compound  symmetry  system  functional  remark  surface energy [J/m²]
Ga5As4Sb  I-4  (100) surface, film thickness 9.1 Å  r²SCAN  -  0.97
V4Cr3  Cm  (010) surface, film thickness 7.2 Å  r2SCAN+rVV10  -  3.61
Sc2TiNbGe2  P-4m2  (001) surface, film thickness 22.0 Å  HSE06  doubtful: it includes the strain energy of another functional's geometry  1.02
HgS  Pmn21  (100) surface, 3.8 Å film  PBEsol  -  0.08
ScPdP  P-62m  (10-10) surface, 22.6 Å film  HISS  doubtful: it includes the strain energy of another functional's geometry  1.81
BaPt4In6  I-42m  (001) surface, film thickness 14.9 Å  HSE06  doubtful: it includes the strain energy of another functional's geometry  1.12
SrZnGa2  Cmcm  (001) surface, 10.1 Å film  BEEF-vdW  doubtful: it includes the strain energy of another functional's geometry  0.78
BaAu2GaSi  P4/nmm  (100) surface, film thickness 9.1 Å  WC  doubtful: it includes the strain energy of another functional's geometry  0.85
Ta3W2Mo2  P-1  (010) surface, film thickness 11.9 Å  TM  doubtful: it includes the strain energy of another functional's geometry  3.69
ZrTiNi2Ge2  R3m  (11-20) surface, film thickness 6.0 Å  MACE-MPA-0 (machine-learned potential)  -  1.80
SrRhCoAs2  I-4m2  (100) surface, film thickness 5.9 Å  PET-OMat-S (machine-learned potential)  -  0.90
AgCu2  I4/mmm  (110) surface, film thickness 5.7 Å  SevenNet-l3i5 (machine-learned potential)  -  1.10
Mo2As3  P21/m  (001) surface, 8.6 Å film  TM  doubtful: it includes the strain energy of another functional's geometry  1.67
NiSnSb  R-3m  (0001) surface, film thickness 14.1 Å  HSE06  doubtful: it includes the strain energy of another functional's geometry  0.44
SrAgBi  P4/nmm  (001) surface, film thickness 22.5 Å  r2SCAN+D3(BJ)  doubtful: it includes the strain energy of another functional's geometry  0.49
Cd4HgS4Te  Cm  (010) surface, film thickness 6.3 Å  LDA  doubtful: it includes the strain energy of another functional's geometry  0.50
Cd2OSe  Cmc21  (100) surface, 7.5 Å film  HSE06  doubtful: it includes the strain energy of another functional's geometry  0.27
NiGe  P4/nmm  (001) surface, 19.2 Å film  HSE06  doubtful: it includes the strain energy of another functional's geometry  1.53
MgYAuCu  F-43m  (110) surface, film thickness 9.5 Å  SevenNet-0 (machine-learned potential)  -  0.75
Sr2Ca4La  P3m1  (11-20) surface, film thickness 7.8 Å  MACE-MPA-0 (machine-learned potential)  -  0.39
Y6MnAs2  P-62m  (10-10) surface, film thickness 13.5 Å  HSE06  doubtful: it includes the strain energy of another functional's geometry  0.84
Sc3SiSe2  Immm  (010) surface, film thickness 10.8 Å  r2SCAN+D3(BJ)-ATM+SOC  doubtful: it includes the strain energy of another functional's geometry  0.82
Ti5Te  Cmmm  (100) surface, film thickness 8.1 Å  WC  doubtful: it includes the strain energy of another functional's geometry  1.56
YCuS2  P3m1  (11-20) surface, film thickness 7.7 Å  MS1  doubtful: it includes the strain energy of another functional's geometry  0.63